Computed values

At the harmonic transition-state theory on rev-vdW-DF2 level, the reaction Al(CH3)2Cl* + TiCl4* → Al(CH3)2Cl2* + TiCl3* on Al-terminated γ-TiAl(110) (remark: this method missed its lab check on barriers; only an estimate, as no saddle converged) shows a log10 k_fwd (s⁻¹ per site, unit coverages) at 200 °C of 2.9, a log10 k_fwd (s⁻¹ per site, unit coverages) at 300 °C of 4.7, a log10 k_fwd (s⁻¹ per site, unit coverages) at 400 °C of 6.0 and a log10 of the backward rate constant in site⁻¹ s⁻¹ at 300 °C and unit coverages of 7.4.
According to harmonic transition-state theory on rev-vdW-DF2, the reaction Ti(CH3)2Cp2* → Ti(CH3)Cp2* + CH3* on Si-terminated C54-TiSi2(111) (remark: this method missed its lab check on barriers; the barrier may be too low, as DFT didn't follow the whole path) has a log10 of the forward rate coefficient in s⁻¹ at 200 °C of 11.0, a log10 of the forward rate coefficient in s⁻¹ at 300 °C of 11.2, a log10 of the forward rate coefficient in s⁻¹ at 400 °C of 11.4, a log10 of the backward rate constant in site⁻¹ s⁻¹ at 300 °C and unit coverages of 4.5 and a common logarithm of the reaction probability per molecule striking the surface from the gas at 300 °C of -0.7.
According to harmonic transition-state theory on optB88-vdW//rev-vdW-DF2, CH2C(O)CHC(CH)O(ads) → CH2C(O)CHC(C)O(ads) + H(ads) on the Ru(0001) surface (remark: the same calculation in rev-vdW-DF2 missed its lab check on barriers) has a log10 of the forward rate coefficient in s⁻¹ at 200 °C of 8.9, a log10 of the forward rate coefficient in s⁻¹ at 300 °C of 9.7, a log10 of the forward rate coefficient in s⁻¹ at 400 °C of 10.2 and a log10 of the backward rate constant in site⁻¹ s⁻¹ at 300 °C and unit coverages of 7.6.
At the harmonic transition-state theory on RPBE//rev-vdW-DF2 level, the reaction Mo(N(CH3)2)2* + H* → Mo(N(CH3)2)* + HN(CH3)2* on Mo(321) (remark: the saddle is only one stage's, and another may be higher; DFT didn't follow the whole path) shows a log10 k_fwd (s⁻¹ per site, unit coverages) at 200 °C of -3.4, a log10 k_fwd (s⁻¹ per site, unit coverages) at 300 °C of -0.6, a log10 k_fwd (s⁻¹ per site, unit coverages) at 400 °C of 1.5 and a log10 of the backward rate constant in site⁻¹ s⁻¹ at 300 °C and unit coverages of 2.8.
According to harmonic transition-state theory on optB88-vdW//rev-vdW-DF2, the reaction Si3H8* + Br* → SiH3SiH2SiH2* + HBr* on Si-terminated tetragonal MoSi2(112) (remark: the same calculation in rev-vdW-DF2 missed its lab check on barriers) has a log10 k_fwd (s⁻¹ per site, unit coverages) at 200 °C of -1.4, a log10 k_fwd (s⁻¹ per site, unit coverages) at 300 °C of 0.9, a log10 k_fwd (s⁻¹ per site, unit coverages) at 400 °C of 2.6 and a log10 of the backward rate constant in site⁻¹ s⁻¹ at 300 °C and unit coverages of 6.7.
According to harmonic transition-state theory on rev-vdW-DF2, the reaction Sc(N(CH3)2)* → Sc(CH3NCH2)* + H* on Al/Sc-terminated Al3Sc(111) (remark: this method missed its lab check on barriers) has a log10 of the forward rate coefficient in s⁻¹ at 200 °C of 4.7, a log10 of the forward rate coefficient in s⁻¹ at 300 °C of 6.2, a log10 of the forward rate coefficient in s⁻¹ at 400 °C of 7.2 and a log10 of the backward rate constant in site⁻¹ s⁻¹ at 300 °C and unit coverages of 5.1.
At the harmonic transition-state theory on r2SCAN+rVV10//rev-vdW-DF2 level, the bond-breaking step that turns adsorbed AlClI into adsorbed AlI plus chlorine adatom on Al/Ir-terminated IrAl(110) (remark: the same calculation in rev-vdW-DF2 missed its lab check on barriers) shows a log10 of the forward rate coefficient in s⁻¹ at 200 °C of 4.1, a log10 of the forward rate coefficient in s⁻¹ at 300 °C of 5.4, a log10 of the forward rate coefficient in s⁻¹ at 400 °C of 6.4 and a log10 of the backward rate constant in site⁻¹ s⁻¹ at 300 °C and unit coverages of 8.3.
At the harmonic transition-state theory on RPBE//rev-vdW-DF2 level, the reaction HMe-amd* → Me-amd* + H* on Sc/Si-terminated ScSi(010) (axes c < a < b) (HMe-amd: N,N'-dimethylacetamidine, Me-amd: N,N'-dimethylacetamidinate) (remark: the program warned about an electronic state) shows a log10 of the forward rate coefficient in s⁻¹ at 200 °C of 10.6, a log10 of the forward rate coefficient in s⁻¹ at 300 °C of 11.2, a log10 of the forward rate coefficient in s⁻¹ at 400 °C of 11.6, a log10 of the backward rate constant in site⁻¹ s⁻¹ at 300 °C and unit coverages of -2.3 and a common logarithm of the reaction probability per molecule striking the surface from the gas at 300 °C of -2.7.
At the harmonic transition-state theory on rev-vdW-DF2 level, the bond-breaking step that turns adsorbed AlClI2 into adsorbed AlI2 plus chlorine adatom on Al/Ni-terminated NiAl(110) (remark: this method missed its lab check on barriers; a pose with a barely broken bond is lower) shows a log10 of the forward rate coefficient in s⁻¹ at 200 °C of 8.3, a log10 of the forward rate coefficient in s⁻¹ at 300 °C of 9.1 and a log10 of the forward rate coefficient in s⁻¹ at 400 °C of 9.7.
According to harmonic transition-state theory on optB88-vdW//rev-vdW-DF2, the reaction Rh(EtCp)(cod)* + O* → Rh(cyclo[CCH2CH2CHCHCH2CH2CH])(EtCp)* + OH* on Rh(211) (cod: 1,5-cyclooctadiene) (remark: the same calculation in rev-vdW-DF2 missed its lab check on barriers; the barrier may be far too high, as the path may not begin at the reactant's lowest pose) has a log10 k_fwd (s⁻¹ per site, unit coverages) at 200 °C of 3.8, a log10 k_fwd (s⁻¹ per site, unit coverages) at 300 °C of 5.3, a log10 k_fwd (s⁻¹ per site, unit coverages) at 400 °C of 6.4 and a log10 of the backward rate constant in site⁻¹ s⁻¹ at 300 °C and unit coverages of -0.4.
According to harmonic transition-state theory on r2SCAN+rVV10//rev-vdW-DF2, the reaction CF2C(O)CC(CF)O* → CF2C(O)CCO* + CF* on Cu(111) (remark: the same calculation in rev-vdW-DF2 missed its lab check on barriers) has a log10 of the forward rate coefficient in s⁻¹ at 200 °C of 4.5, a log10 of the forward rate coefficient in s⁻¹ at 300 °C of 6.0, a log10 of the forward rate coefficient in s⁻¹ at 400 °C of 7.0 and a log10 of the backward rate constant in site⁻¹ s⁻¹ at 300 °C and unit coverages of 5.0.
According to harmonic transition-state theory on RPBE//rev-vdW-DF2, the reaction cyclo[CH2CH2CH2CHCHCH]* → chd* + H* on Si-terminated TiSi(210) (axes b < c < a) (chd: 1,3-cyclohexadiene) has a log10 of the forward rate coefficient in s⁻¹ at 200 °C of 3.4, a log10 of the forward rate coefficient in s⁻¹ at 300 °C of 5.0, a log10 of the forward rate coefficient in s⁻¹ at 400 °C of 6.1 and a log10 of the backward rate constant in site⁻¹ s⁻¹ at 300 °C and unit coverages of 8.3.